Simulation summary

bare m-HfO2(001) surface, surface Hf atom (bonded to 6 O, and to Cl of the adsorbate; 1.1 Å below the adsorbate-free surface's top heavy atom; one of 2 alike) beside intact adsorbed SiCl4, adsorption density 0.95 nm⁻² by r2SCAN on r2SCAN+rVV10 geometries (remark: the surface is metastable, as it has a lower form; at best metastable, as a reacted form is lower) => ground-state Bader charge of Hf 2.61 e, final-state Bader charge of Hf, including the core-hole charge 2.74 e, full span of initial-state Hf 4f7/2 XPS shifts within the set of like atoms (highest − lowest) 0.09 eV
migration of the S atom deeper into W at its (100) surface, 1.2 S atoms/nm², from the most stable surface site to the most stable site 2.15–4.3 Å below the surface by rev-vdW-DF2 + harmonic transition-state theory (remark: not checked against measurements; the saddle leads to a state with a displaced host atom) => base-10 logarithm of the rate constant in s⁻¹ at 200 °C -55.5, base-10 logarithm of the rate constant in s⁻¹ at 300 °C -43.7, base-10 logarithm of the rate constant in s⁻¹ at 400 °C -35.3
amorphous In-Ga-Zn oxide (In:Ga:Zn = 4:1:1), Ga atom (bonded to 4 O; 2.56 Å from the defect) at an O vacancy (charge 0; the missing O was bonded to 2 In and 1 Ga; nearest metals In at 1.3 Å, In at 1.9 Å, Ga at 2.6 Å, Zn at 3.1 Å and In at 3.9 Å) by r2SCAN meta-GGA (remark: not checked against measurements; a learned potential made the glass; with the core hole its sign may differ) => initial-state ΔBE(Ga 1s) vs. the Ga mean in the defect-free film 0.21 eV, change in the atom's initial-state Ga 1s binding energy on introducing the defect 0.49 eV
H_i in a-In-Sn-O (In:Sn = 1:1) by HSE06 hybrid DFT (remark: a learned potential made the glass; not checked against measurements; leaves out levels buried in the valence band; some of its traps are shallow in r2SCAN, and may ionise in a larger cell) => standard deviation of the filled Kohn-Sham defect-level position over sites, q = -1, as OH beside two trapped electrons 0.31 eV
Ti vacancy in a stack of amorphous HfO2 between TiN(001) electrodes with 5.2 more O per nm², 6-fold N-coordinated site in the electrode, 4.3 Å from interface 1, 8.6×10¹³ cm⁻² by HSE06 hybrid DFT (remark: one site in one model; a hybrid's energy for a metal is a doubtful reference; not checked against measurements) => E_f(EF = EF,electrode) relative to hcp Ti 3.04 eV
wurtzite gallium nitride [P63mc, No. 186], Vac_N–Sc_Ga pair, lowest-energy structure taken separately for each charge by r2SCAN meta-GGA (remark: not checked against measurements) => charge-state +1 relaxation volume, Fermi level pinned to the valence band edge 3.0 Å3, Ω_rel for q = +1 with EF at the conduction-band minimum 8.7 Å3, formation energy shift per percent of tensile biaxial (001) strain, q = +1, at EF = EV -124 meV/%, strain derivative of the defect formation energy for uniaxial stress along [100] (tensile strain positive), charge state +1, EF at the VBM, minimum over defect orientations -54 meV/%, maximum strain derivative of the defect formation energy over orientations, uniaxial tension along [100], charge state +1, Fermi level at the VBM -17 meV/%
Ge-doped GaP (F-43m, 3.9×10²⁰ cm⁻³, 1.56% of P sites substituted), periodic charge-neutral doping, pristine r2SCAN lattice constants, SOC not included by TASK on r2SCAN geometries (remark: not checked against measurements) => host-core-aligned shift of the valence band maximum (VBM) with doping 0.162 eV, spectral weight PKm(k) of the valence band edge state 78 %, germanium character of the valence band edge 9.4 %, doping-induced conduction band edge shift (aligned at the host cores) 0.023 eV, remaining spectral weight at the bottom of the conduction band 99 %, Ge contribution to the conduction band minimum 0.2 %
2H-MoS2 [P63/mmc], C on S's site next to C on S's site, 2H polytype, at the measured lattice, charge -1, D3h symmetry, local vibrational mode: the 3rd highest of 5, shared by the defect's C and C, 2-fold degenerate by HSE06 hybrid DFT => ν_harm 649 cm⁻¹
anatase titanium dioxide [I41/amd, No. 141], Y_Ti–N_O pair, charge -1, spin 1/2, about C2v symmetry, nucleus: O with 3 Ti at 1.84 to 2.01 Å, 3.91 Å from the atom with the most spin, mean of 2 alike by DD-PBE0 on HSE06 geometries (remark: this charge is never the stable one) => isotropic hyperfine parameter a for ¹⁷O 2.09 MHz, anisotropic part b of the ¹⁷O hyperfine interaction (A∥ = a_iso + 2b) 0.16 MHz, oxygen-17 quadrupole coupling constant (QCC) -0.61 MHz, Voronoi spin population of the atom -0.001 electrons
amorphous In-Ga-Zn oxide (In:Ga:Zn = 1:3:6), O atom (bonded to 1 Ga and 3 Zn; 3.13 Å from the defect) at an O vacancy holding two H (charge 0; as two H on metals; the missing O was bonded to 4 Zn; nearest metals Zn at 1.8 Å, Zn at 2.1 Å, Zn at 2.4 Å, Zn at 2.8 Å and Ga at 3.4 Å) by LAK on r2SCAN geometries (remark: such values missed their lab check; a learned potential made the glass) => ¹⁷O QCC (C_Q) 2.54 MHz
N2H4* dissociation to 2 NH2* on the Mo(110) surface covered with 3.6 PF3 per nm², in-plane cell area 1.12 nm² by RPBE//rev-vdW-DF2 (remark: any barrier to entering the layer is left out) => apparent activation barrier, referenced to the gas-phase reactant -0.96 eV
amorphous gallium-zinc oxide (1:1 Ga:Zn), Zn atom (bonded to 4 O at 1.97 to 2.05 Å), defect-free, melt-quenched sample 6 by r2SCAN meta-GGA (remark: such values missed their lab check; a learned potential made the glass) => ⁶⁷Zn quadrupolar coupling constant C_Q -14.4 MHz, quadrupolar asymmetry 0.56
rutile-type GeO2(110) slab with 8.4 HCl per nm² adsorbed on its originally bare surface, surface area of 1.07 nm² per cell by r2SCAN+rVV10 (remark: sensitive to the slab's thickness) => ΔE_vac vs. the unmodified surface (referenced to the potential deep in the slab) 0.35 eV
tetragonal W2N (ditungsten nitride) [I41/amd, No. 141], vanadium interstitial by RPBE on r2SCAN geometries (remark: not checked against measurements; the host's order may not be its lowest) => E_sol(V) vs. bulk V 5.66 eV
α-cristobalite SiO2(101) slab bearing 4.9 single silanols (≡Si-OH) per square nanometer of surface, band of the Si-O stretch of OH bonded to Si (mixed with the bend of OH bonded to Si; motion of the slab's own bonds; the higher in wavenumber of 2 such; 2 modes per cell) at the reacting site after the step O-H* + Hf(MeCp)2Me(OMe) → O-Hf(MeCp)2Me* + MeOH, in-plane cell area of 1.6 nm² by rev-vdW-DF2 (remark: the product may have lower forms) => average bond length for the stretching mode 1.636 Å
wurtzite aluminum nitride [P63mc, No. 186], Cl_N center, net magnetization 0 μB (q = +2), 1 μB (q = +1) by DD-r2SCAN (remark: from an extrapolated curve; such values missed their lab check) => structural relaxation energy of the q = +1 state from the atomic positions of the q = +2 state 1.35 eV, mean number of phonons emitted (Huang–Rhys factor) on relaxing in charge state +1 from the charge +2 geometry 22